{"compound": "C15 Pt2Ca", "space_group": "Fd-3m", "method": "Ziman's formula (on r2SCAN's electron-phonon coupling, with PBEsol's spin-orbit correction)", "rise of the phonon-limited resistivity with temperature at 300 K in r2SCAN, with any correction for spin-orbit coupling [% per K]": 0.347}
{"compound": "rhombohedral SbAs", "space_group": "R3m", "method": "Ziman's formula (on r2SCAN's electron-phonon coupling, with PBEsol's spin-orbit correction)", "rise of the phonon-limited resistivity with temperature at 300 K in r2SCAN, with any correction for spin-orbit coupling [% per K]": 0.349}
{"compound": "orthorhombic AlPtSc", "space_group": "Pnma", "method": "Ziman's formula (on r2SCAN's electron-phonon coupling, with PBEsol's spin-orbit correction)", "rise of the phonon-limited resistivity with temperature at 300 K in r2SCAN, with any correction for spin-orbit coupling [% per K]": 0.367}
{"compound": "tetragonal Pt3BaSi", "space_group": "P4mm", "method": "Ziman's formula (on r2SCAN's electron-phonon coupling, with PBEsol's spin-orbit correction)", "rise of the phonon-limited resistivity with temperature at 300 K in r2SCAN, with any correction for spin-orbit coupling [% per K]": 0.356}
{"compound": "orthorhombic Ta2BC", "space_group": "Cmcm", "method": "Ziman's formula (on r2SCAN's electron-phonon coupling, with PBEsol's spin-orbit correction)", "rise of the phonon-limited resistivity with temperature at 300 K in r2SCAN, with any correction for spin-orbit coupling [% per K]": 0.395}
{"compound": "Ir5Pt", "space_group": "P4/mmm", "method": "Ziman's formula (on r2SCAN's electron-phonon coupling, with PBEsol's spin-orbit correction)", "rise of the phonon-limited resistivity with temperature at 300 K in r2SCAN, with any correction for spin-orbit coupling [% per K]": 0.359}
{"compound": "TaMoB2", "space_group": "Amm2", "method": "Ziman's formula (on r2SCAN's electron-phonon coupling, with PBEsol's spin-orbit correction)", "rise of the phonon-limited resistivity with temperature at 300 K in r2SCAN, with any correction for spin-orbit coupling [% per K]": 0.430}
{"compound": "orthorhombic HfY3As4", "space_group": "Cmmm", "method": "Ziman's formula (on r2SCAN's electron-phonon coupling, with PBEsol's spin-orbit correction)", "rise of the phonon-limited resistivity with temperature at 300 K in r2SCAN, with any correction for spin-orbit coupling [% per K]": 0.362}
{"compound": "TaNbMo", "space_group": "Fmm2", "method": "Ziman's formula (on r2SCAN's electron-phonon coupling, with PBEsol's spin-orbit correction)", "rise of the phonon-limited resistivity with temperature at 300 K in r2SCAN, with any correction for spin-orbit coupling [% per K]": 0.366}
{"compound": "rhombohedral Hf4BN3", "space_group": "R-3m", "system": "spin-orbit: if heavy", "method": "Ziman's formula (on r2SCAN's electron-phonon coupling, with PBEsol's spin-orbit correction)", "rise of the phonon-limited resistivity with temperature at 300 K in r2SCAN, with any correction for spin-orbit coupling [% per K]": 0.409}
{"compound": "orthorhombic Sn4Sr", "space_group": "Cmcm", "method": "Ziman's formula (on r2SCAN's electron-phonon coupling, with PBEsol's spin-orbit correction)", "rise of the phonon-limited resistivity with temperature at 300 K in r2SCAN, with any correction for spin-orbit coupling [% per K]": 0.339}
{"compound": "tetragonal Au4Pd2Ca", "space_group": "I4/mmm", "method": "Ziman's formula (on r2SCAN's electron-phonon coupling, with PBEsol's spin-orbit correction)", "rise of the phonon-limited resistivity with temperature at 300 K in r2SCAN, with any correction for spin-orbit coupling [% per K]": 0.345}
{"compound": "orthorhombic TaScC", "space_group": "Pmmn", "method": "Ziman's formula (on r2SCAN's electron-phonon coupling, with PBEsol's spin-orbit correction)", "rise of the phonon-limited resistivity with temperature at 300 K in r2SCAN, with any correction for spin-orbit coupling [% per K]": 0.426}
{"compound": "tetragonal ordered Ta1.5Nb0.5Se", "space_group": "P4mm", "method": "Ziman's formula (on r2SCAN's electron-phonon coupling, with PBEsol's spin-orbit correction)", "rise of the phonon-limited resistivity with temperature at 300 K in r2SCAN, with any correction for spin-orbit coupling [% per K]": 0.354}
{"compound": "inverse perovskite TlCa3N", "method": "Ziman's formula (on r2SCAN's electron-phonon coupling, with PBEsol's spin-orbit correction)", "rise of the phonon-limited resistivity with temperature at 300 K in r2SCAN, with any correction for spin-orbit coupling [% per K]": 0.359}
{"compound": "tetragonal In3AuZr4", "space_group": "P4/mmm", "system": "spin-orbit: if heavy", "method": "Ziman's formula (on r2SCAN's electron-phonon coupling, with PBEsol's spin-orbit correction)", "rise of the phonon-limited resistivity with temperature at 300 K in r2SCAN, with any correction for spin-orbit coupling [% per K]": 0.352}
{"compound": "tetragonal ZrGeSb", "space_group": "P4/nmm", "system": "spin-orbit: if heavy", "method": "Ziman's formula (on r2SCAN's electron-phonon coupling, with PBEsol's spin-orbit correction)", "rise of the phonon-limited resistivity with temperature at 300 K in r2SCAN, with any correction for spin-orbit coupling [% per K]": 0.363}
{"compound": "hexagonal BiInPt2", "space_group": "P-6m2", "method": "Ziman's formula (on r2SCAN's electron-phonon coupling, with PBEsol's spin-orbit correction)", "rise of the phonon-limited resistivity with temperature at 300 K in r2SCAN, with any correction for spin-orbit coupling [% per K]": 0.343}
{"compound": "tetragonal PbLaBa", "space_group": "I4/mmm", "method": "Ziman's formula (on r2SCAN's electron-phonon coupling, with PBEsol's spin-orbit correction)", "rise of the phonon-limited resistivity with temperature at 300 K in r2SCAN, with any correction for spin-orbit coupling [% per K]": 0.336}
{"compound": "Sc4HfN4", "space_group": "I4/m", "method": "Ziman's formula (on r2SCAN's electron-phonon coupling, with PBEsol's spin-orbit correction)", "rise of the phonon-limited resistivity with temperature at 300 K in r2SCAN, with any correction for spin-orbit coupling [% per K]": 0.488}
{"compound": "BaHg", "space_group": "Pm-3m", "method": "Ziman's formula (on r2SCAN's electron-phonon coupling, with PBEsol's spin-orbit correction)", "rise of the phonon-limited resistivity with temperature at 300 K in r2SCAN, with any correction for spin-orbit coupling [% per K]": 0.337}
{"compound": "hexagonal SnGaSr", "space_group": "P6_3/mmc", "method": "Ziman's formula (on r2SCAN's electron-phonon coupling, with PBEsol's spin-orbit correction)", "rise of the phonon-limited resistivity with temperature at 300 K in r2SCAN, with any correction for spin-orbit coupling [% per K]": 0.345}
{"compound": "rhombohedral Hf2PSe2", "space_group": "R-3m", "method": "Ziman's formula (on r2SCAN's electron-phonon coupling, with PBEsol's spin-orbit correction)", "rise of the phonon-limited resistivity with temperature at 300 K in r2SCAN, with any correction for spin-orbit coupling [% per K]": 0.354}
{"compound": "Zr2GeTe", "space_group": "P63/mmc", "system": "spin-orbit: if heavy", "method": "Ziman's formula (on r2SCAN's electron-phonon coupling, with PBEsol's spin-orbit correction)", "rise of the phonon-limited resistivity with temperature at 300 K in r2SCAN, with any correction for spin-orbit coupling [% per K]": 0.365}